DFT results

When GdPt2Si2 [P4/nmm] is calculated with BEEF-vdW, the magnetic moment is 1.40 μ_B/atom.
When NpPd2Si2 [I4/mmm] is calculated with DFT-LDA (remark: not the ground state), the magnetic moment is 0.73 μ_B/atom.
When the (001) surface of Pt8Ni [I4/mmm] (7.7 Å film) is calculated with optB88-vdW, the magnetic moment is 0.21 μ_B/atom.
We ran r2SCAN meta-GGA on ScNdGe [I4/mmm, no. 139] and found that its magnetic moment is 1.36 μ_B/atom.
We ran r2SCAN+D3(BJ) on a (11-20)-oriented surface of WTi<sub>6</sub>O<sub>12</sub> [R-3, no. 148] (9.0 Å slab) and found that its magnetic moment is 0.21 μ_B/atom.
We ran LDA (VWN) on the (111) surface of CrRh3 [Pm-3m] (8.6 Å film) and found that its magnetic moment is 0.41 μ_B/atom.
We ran BLYP on a (010)-oriented surface of Pt<sub>3</sub>Fe<sub>2</sub> [Fdd2, no. 43] (9.7 Å slab) (remark: doubtful: the cells may differ in a second way, such as a distortion that only some of them made, so their differences needn't come from the stated change) and found that its magnetic moment is 1.44 μ_B/atom.
We ran DFT (PBEsol) on a (100)-oriented surface of MnMg<sub>2</sub>Se<sub>3</sub> [Imm2, no. 44] (4.2 Å slab) (remark: not the ground state) and found that its magnetic moment is 0.83 μ_B/atom.
When OsLiF<sub>6</sub> [R-3, no. 148] is calculated with HSE06 hybrid DFT, the magnetic moment is 0.38 μ_B/atom.
We ran HSE06 hybrid DFT on the (11-20) surface of RbLiRuF6 [P312] (10.6 Å film) and found that its magnetic moment is 0.33 μ_B/atom.
We ran DFT (PBEsol) on a (11-20)-oriented surface of Al<sub>3</sub>Ni<sub>2</sub>CoRu<sub>2</sub> [R3m, no. 160] (10.2 Å slab) and found that its magnetic moment is 0.31 μ_B/atom.
We ran r2SCAN meta-GGA on a slab model of the (110) surface of Ni<sub>2</sub>PtFe<sub>3</sub> (thickness ≈ 7 Å, indices referred to the ordered cell, Mn substituted for the outermost Fe) and found that its magnetic moment is 2.12 μ_B/atom.
When CuMn<sub>4</sub>Ti<sub>5</sub> [P4/mmm, no. 123] is calculated with SOGGA (remark: doubtful: the run may have ended in a false, metastable or unconverged electronic or spin state), the magnetic moment is 0.00 μ_B/atom.
When CoW [R-3m, no. 166] is calculated with PBEsol+SOC, the magnetic moment is 0.30 μ_B/atom.
When a slab model of the (001) surface of PtCo<sub>2</sub> (thickness ~11 Å, Rh replacing the outermost Co atoms) is calculated with PBEsol+SOC, the magnetic moment is 1.09 μ_B/atom.
When a (010)-oriented surface of IrTiHf<sub>2</sub>O<sub>8</sub> [Cmm2, no. 35] (10.1 Å slab) is calculated with DFT (PBEsol), the magnetic moment is 0.08 μ_B/atom.
When a (100)-oriented surface of RhFeBaP<sub>2</sub> [I-4m2, no. 119] (7.7 Å slab) is calculated with DFT (PBEsol), the magnetic moment is 0.11 μ_B/atom.
We ran DFT (PBEsol) on a (100) film of TiMn2Ga3 (about 8 Å thick ({110} on the underlying tetragonal axes), with Zn for the outermost Ga) (remark: doubtful) and found that its magnetic moment is 0.85 μ_B/atom.
We ran r2SCAN meta-GGA on a 2D form of MnGeSe<sub>4</sub> [P2/m, no. 10] (1-layer slab) and found that its magnetic moment is 0.46 μ_B/atom.
We ran DFT (PBEsol) on CrCsTe<sub>2</sub> [R-3m, no. 166] and found that its magnetic moment is 0.75 μ_B/atom.
When MoNbTaZrS<sub>8</sub> [Pmm2, no. 25] is calculated with vdW-DF-C09 (remark: doubtful: a missing or small moment may come from starting with too little spin, or none), the magnetic moment is 0.00 μ_B/atom.
We ran HSE03 on a (110)-oriented surface of GaMn<sub>2</sub>Ge [I4mm, no. 107] (3.8 Å slab) and found that its magnetic moment is 1.93 μ_B/atom.
We ran DFT (PBEsol) on Rh<sub>3</sub>Fe<sub>2</sub>Cr [Cmmm, no. 65] (remark: doubtful) and found that its magnetic moment is 0.69 μ_B/atom.
When the (11-20) surface of Co2Pd3Ni [P3m1] (6.6 Å film) is calculated with r2SCAN meta-GGA, the magnetic moment is 0.96 μ_B/atom.
We ran vdW-DF2 on a (010)-oriented surface of Al<sub>6</sub>CuCo<sub>5</sub> [Cmmm, no. 65] (6.1 Å slab) and found that its magnetic moment is 0.00 μ_B/atom.
We ran mBEEF on a (100)-oriented surface of Co<sub>3</sub>Ru<sub>2</sub> [C2/m, no. 12] (10.9 Å slab) and found that its magnetic moment is 1.48 μ_B/atom.
We ran DFT (PBEsol) on tetragonal Ni12In2AlGa [#139] and found that its magnetic moment is 0.17 μ_B/atom.
When a (110)-oriented surface of AlRuVTa [F-43m, no. 216] (8.7 Å slab) is calculated with r2SCAN meta-GGA, the magnetic moment is 0.59 μ_B/atom.
When a (0001)-oriented surface of thulium trihydride [P6<sub>3</sub>/mmc, no. 194] (12.8 Å slab) is calculated with r2SCAN meta-GGA (remark: doubtful: the cell isn't fully relaxed), the magnetic moment is 0.47 μ_B/atom.
We ran DFT (PBEsol) on NiCo<sub>2</sub>Ru<sub>3</sub> [P3m1, no. 156] and found that its magnetic moment is 0.61 μ_B/atom.
When Cu<sub>4</sub>YLaO<sub>8</sub> [I-4, no. 82] is calculated with HSE06 hybrid DFT, the magnetic moment is 0.14 μ_B/atom.
When a (100)-oriented surface of Co<sub>3</sub>Mo [Pmmn, no. 59] (6.0 Å slab) is calculated with optPBE-vdW, the magnetic moment is 0.51 μ_B/atom.